DFT results

compound  theory  remark  result
adsorbed W monomer on compressively strained Cu(110) (1.5%, biaxial)  GGA-PBEsol  not checked against measurements; the adatom is metastable, as it's lower once it enters or rearranges the surface; the adatom is partly embedded, or the surface buckles under it  hopping diffusion barrier in the easiest direction 0.219 eV; hopping diffusion barrier in the second easiest direction 2.369 eV; barrier for exchange with a surface atom 0.008 eV
carbon adatom on rhodium (110)  r2SCAN+rVV10  this method missed its lab check on barriers; the slab's magnetism may be an artefact  hopping diffusion barrier in the easiest direction 0.827 eV; hopping diffusion barrier in the second easiest direction 0.879 eV
a single Ni adatom on monolayer 1T-PtSe2  HSE06//r2SCAN+rVV10  the same calculation in r2SCAN+rVV10 missed its lab check on barriers  hopping diffusion barrier in the easiest direction 0.111 eV
adsorbed Ni monomer on compressively strained Ti(0001) (3%, biaxial)  GGA-PBEsol  not checked against measurements; probably depends on the cell's size; the program warned about an electronic state; the clean slab's structure differs between functionals  hopping diffusion barrier in the easiest direction 0.186 eV
a single Re adatom on Ni(100)  r2SCAN+rVV10  this method missed its lab check on barriers; the adatom is metastable, as it's lower once it enters or rearranges the surface  hopping diffusion barrier in the easiest direction 0.995 eV; barrier for exchange with a surface atom 1.001 eV
isolated P adatom on the bare RuAl(110) surface  rev-vdW-DF2  the same calculation in r2SCAN+rVV10 missed its lab check on barriers  hopping diffusion barrier in the easiest direction 1.154 eV
cobalt adatom on gold (100)  GGA-PBEsol  the same calculation in r2SCAN+rVV10 missed its lab check on barriers  hopping diffusion barrier in the easiest direction 1.135 eV; barrier for exchange with a surface atom 0.284 eV
Ta/1T-ZrS2 monolayer (single adatom)  HSE06//r2SCAN+rVV10  the same calculation in r2SCAN+rVV10 missed its lab check on barriers; the program warned about an electronic state; may depend on the cell and k-mesh  hopping diffusion barrier in the easiest direction 1.272 eV
a single W adatom on TiN(111), with a full layer of NH in the places of the next N  RPBE  the same calculation in r2SCAN+rVV10 missed its lab check on barriers; the adatom is metastable, as it's lower once it enters or rearranges the surface; it may sink or react before it hops; it has partly or wholly broken a bond of the surface; an idealized termination  hopping diffusion barrier in the easiest direction 1.803 eV
individual manganese atom adsorbed on Si(111) whose outermost atoms are each terminated by one fluorine atom  r2SCAN+rVV10  this method missed its lab check on barriers; functionals disagree on its spin; an idealized termination  hopping diffusion barrier in the easiest direction 0.170 eV
single Al adatom on 3%-biaxially-tensile-strained monolayer WS2  r2SCAN+rVV10  this method missed its lab check on barriers; the program warned about an electronic state; may depend on the cell and k-mesh  hopping diffusion barrier in the easiest direction 0.280 eV
a single Re adatom on graphene  r2SCAN+rVV10  this method missed its lab check on barriers; functionals disagree on its spin  hopping diffusion barrier in the easiest direction 0.000 eV
single W adatom on Ta(110) with 0.25 ML Zn substituted into the top layer  r2SCAN+rVV10  not checked against measurements; the added element's arrangement is assumed  hopping diffusion barrier in the easiest direction 1.397 eV; barrier for exchange with a surface atom 1.080 eV
single H adatom on a MoTe2 monolayer  GGA-PBEsol  the same calculation in r2SCAN+rVV10 missed its lab check on barriers; the program warned about an electronic state  hopping diffusion barrier in the easiest direction 1.141 eV
hydrogen adatom on iridium (100)  GGA-PBEsol  the same calculation in r2SCAN+rVV10 missed its lab check on barriers  hopping diffusion barrier in the easiest direction 0.137 eV
a single V adatom on bare tetragonal W2N(001), of the β-Mo2N type  r2SCAN+rVV10  this method missed its lab check on barriers; the adatom is metastable, as it's lower once it enters or rearranges the surface; it may sink or react before it hops; functionals disagree on its spin; the slab's magnetism may be an artefact; the surface is metastable, as it has a lower form  hopping diffusion barrier in the easiest direction 0.677 eV